Calculated properties

MnPtAgGa in F-43m was studied in PBEsol, where its density equals 11.89 g/cm^3, its avg. NN distance r_NN equals 2.687 Å, its cell length a equals 6.204 Å and its average distance from the Ga site to its 8 nearest neighbors equals 2.687 Å.